Calculated properties

Task: estimate the r2SCAN+rVV10 result for LiCdInBr₄ [P2₁/m, monoclinic].
Answer: nearest neighbours (Li–Br) 2.48 Å, nearest neighbours (Cd–Br) 2.59 Å and nearest neighbours (In–Br) 3.23 Å

Task: estimate the r2SCAN+rVV10 result for CdZrBr₆ [P-31c, trigonal].
Answer: nearest neighbours (Zr–Br) 2.64 Å and nearest neighbours (Cd–Br) 2.77 Å

Task: estimate the r2SCAN result for Y₃RhIr₂Zn₂Sn [Amm2, orthorhombic].
Answer: nearest neighbours (Rh–Sn) 2.64 Å, nearest neighbours (Rh–Zn) 2.68 Å, nearest neighbours (Ir–Zn) 2.74 Å, nearest neighbours (Y–Rh) 2.87 Å and nearest neighbours (Y–Ir) 2.91 Å

Q: What does r2SCAN+rVV10 give for Fr2PoBr4Cl2 [I4/mmm]?
A: The nearest neighbours (Po–Cl) is 2.62 Å, the nearest neighbours (Po–Br) is 2.77 Å and the nearest neighbours (Fr–Cl) is 3.85 Å.

Task: estimate the r2SCAN result for SrIn₅Ga [P4/mmm, tetragonal].
Answer: nearest neighbours (In–Ga) 2.93 Å, nearest neighbours (In–In) 3.13 Å and nearest neighbours (Sr–In) 3.38 Å

Task: estimate the r2SCAN result for V₂RhPd₂Pt [Pmc2₁, orthorhombic].
Answer: nearest neighbours (V–Rh) 2.60 Å, nearest neighbours (V–Pt) 2.62 Å, nearest neighbours (V–Pd) 2.68 Å and nearest neighbours (Pd–Pd) 2.71 Å

Q: What does r2SCAN give for Na₆PtGe₂ [R-3m, rhombohedral]?
A: The nearest neighbours (Pt–Ge) is 2.38 Å, the nearest neighbours (Na–Ge) is 2.96 Å and the nearest neighbours (Na–Pt) is 3.08 Å.

Q: What does r2SCAN+rVV10 give for C₉H₁₃Cl₃N₂O [P-1, triclinic]?
A: The nearest neighbours (H–N) is 1.04 Å, the nearest neighbours (C–H) is 1.08 Å, the nearest neighbours (C–O) is 1.27 Å, the nearest neighbours (C–N) is 1.31 Å, the nearest neighbours (C–C) is 1.37 Å and the nearest neighbours (C–Cl) is 1.73 Å.

Task: estimate the r2SCAN result for CaSc2In2 [P4/mbm].
Answer: nearest neighbours (Sc–Sc) 2.99 Å, nearest neighbours (Sc–In) 3.01 Å and nearest neighbours (Ca–Ca) 3.23 Å

Task: estimate the r2SCAN+rVV10 result for C₁₆H₈F₃NS₃ [P-1, triclinic].
Answer: nearest neighbours (C–H) 1.08 Å, nearest neighbours (C–N) 1.31 Å, nearest neighbours (C–F) 1.34 Å, nearest neighbours (C–C) 1.38 Å and nearest neighbours (C–S) 1.71 Å

Task: estimate the r2SCAN result for Rh5SnAs [P4/mmm].
Answer: nearest neighbours (Rh–As) 2.46 Å, nearest neighbours (Rh–Rh) 2.76 Å and nearest neighbours (Rh–Sn) 2.76 Å

Task: estimate the r2SCAN result for LiAgPtCl6 [P-31c].
Answer: nearest neighbours (Pt–Cl) 2.34 Å, nearest neighbours (Li–Cl) 2.53 Å and nearest neighbours (Ag–Cl) 2.72 Å

Q: What does r2SCAN give for LaPd₁₀Pt₂ [Fmmm, orthorhombic]?
A: The nearest neighbours (Pd–Pd) is 2.63 Å, the nearest neighbours (Pt–Pt) is 2.63 Å and the nearest neighbours (La–Pd) is 3.17 Å.

Q: What does r2SCAN give for La₃ScAl₂O₉ [P-3m1, trigonal]?
A: The nearest neighbours (Al–O) is 1.86 Å, the nearest neighbours (Sc–O) is 2.03 Å and the nearest neighbours (La–O) is 2.70 Å.

Task: estimate the r2SCAN+U+rVV10 result for CrH₂Cl₆ [C2/c, monoclinic].
Answer: nearest neighbours (H–Cl) 1.30 Å and nearest neighbours (Cr–Cl) 2.17 Å

Task: estimate the r2SCAN result for Ni₂ZrTe₃ [C2/m, monoclinic].
Answer: nearest neighbours (Ni–Te) 2.53 Å and nearest neighbours (Zr–Te) 2.79 Å

Q: What does r2SCAN give for Au₆Zn₅Sn [P2/m, monoclinic]?
A: The nearest neighbours (Au–Zn) is 2.68 Å and the nearest neighbours (Au–Sn) is 2.88 Å.

Task: estimate the r2SCAN result for La₂Ga₃Ge₂ [C2/m, monoclinic].
Answer: nearest neighbours (Ga–Ga) 2.46 Å, nearest neighbours (Ga–Ge) 2.53 Å and nearest neighbours (La–Ge) 3.16 Å

Task: estimate the r2SCAN result for BaCaRh₄ [F-43m, cubic].
Answer: nearest neighbours (Rh–Rh) 2.71 Å, nearest neighbours (Ba–Rh) 3.19 Å and nearest neighbours (Ca–Rh) 3.19 Å

Task: estimate the r2SCAN result for Ni5RuZn4 [P4/mmm].
Answer: nearest neighbours (Ni–Zn) 2.49 Å and nearest neighbours (Ni–Ru) 2.55 Å

Task: estimate the r2SCAN result for Ba2Pd5Si4 [Fmmm].
Answer: nearest neighbours (Pd–Si) 2.44 Å and nearest neighbours (Ba–Pd) 3.49 Å

Task: estimate the r2SCAN result for Ca₂Ni₂Ge₃ [Cmcm, orthorhombic].
Answer: nearest neighbours (Ni–Ge) 2.45 Å, nearest neighbours (Ca–Ni) 2.86 Å and nearest neighbours (Ca–Ge) 2.89 Å

Q: What does r2SCAN give for Cu₂TiSb [P4/mmm, tetragonal]?
A: The nearest neighbours (Cu–Cu) is 2.76 Å and the nearest neighbours (Ti–Sb) is 2.76 Å.

Task: estimate the r2SCAN+rVV10 result for Mo₂Te₃Se [P3m1, trigonal].
Answer: nearest neighbours (Mo–Se) 2.56 Å and nearest neighbours (Mo–Te) 2.71 Å